Calculated properties

1. reaction Ti(N(CH3)2)Cp(NH)* → Ti(N(CH3)2)(Cp)* + NH* on N/Ti-terminated TiN(100): rev-vdW-DF2 Ti-N bond length in the transition state (breaking bond) 3.55 angstrom, magnitude of the imaginary frequency at the transition state in the rigid-slab approximation 100 1/cm, net Bader charge of the adsorbate at the transition state -0.70 e, zero-point energy correction to the forward activation energy -0.07 eV